Computed values

Ca4Ta2O9 (P-3c1) by r2SCAN → volume 13 Å³ per atom
Be$_{9}$C$_{3}$N$_{2}$ (No. 58) by r2SCAN → volume 7 Å³ per atom
orthorhombic ZnSiN$_{2}$ (No. 33) by HSE06 → volume 10 Å³ per atom
PtAg$_{2}$ (No. 71) by r2SCAN+rVV10 → volume 16 Å³ per atom